DFT results

Calculations on rock salt SrTe with r2SCAN (remark: without LO-TO splitting) yield a maximum zone-center phonon frequency (no LO-TO splitting) of 117 1/cm.
With r²SCAN+rVV10, we obtain for Cs3BiBr6 [C2/c] (remark: without LO-TO splitting) a maximum zone-center phonon frequency (no LO-TO splitting) of 167 1/cm.
With r²SCAN+rVV10, we obtain for TaO2(ClO2) [P2] (remark: without LO-TO splitting) a maximum zone-center phonon frequency (no LO-TO splitting) of 853 1/cm.
Calculations on CsKPtP2 [Cmcm] with r²SCAN+rVV10 (remark: without LO-TO splitting) yield a maximum zone-center phonon frequency (no LO-TO splitting) of 510 1/cm.
With r2SCAN, we obtain for NaAuSe [Pmma] (remark: without LO-TO splitting) a maximum zone-center phonon frequency (no LO-TO splitting) of 245 1/cm.
Calculations on Rb2HgTe2 [C2/m] with r²SCAN+rVV10 (remark: without LO-TO splitting) yield a maximum zone-center phonon frequency (no LO-TO splitting) of 207 1/cm.
With PBEsol, we obtain for NaTe2O6 [C2/m] (remark: without LO-TO splitting) a maximum zone-center phonon frequency (no LO-TO splitting) of 696 1/cm.
With r2SCAN, we obtain for ZrSn2S6 [C2/m] (remark: without LO-TO splitting) a maximum zone-center phonon frequency (no LO-TO splitting) of 339 1/cm.